DFT results

* 4H-SiC [P63mc], interstitial Al, 4H polytype, charge +3: PBEsol (partly with r2SCAN force constants) + T-matrix (remark: not checked against measurements; the defect's scattering is probably a little low; a charged defect's resonance can depend on the cell's size) minimum resonant phonon-scattering frequency, sharp or broad, from the phase shifts δ(ω) 8.3 THz